DFT results

Within VASP (HSE06, coarse mesh), GaIn3As3P at +0.5% strain is found to have a log10 of the direct hole Auger coefficient Cp of -28.22 cm⁶/s and a height of the lowest X or L valley of 0.532 eV. GaIn$_{3}$Sb$_{4}$ under −1% strain was studied in golden rule with model ε(q) on k·p from HSE with spin-orbit coupling, exact exchange interpolated by composition, where its log10 of the direct hole Auger coefficient Cp equals -26.30 cm⁶/s.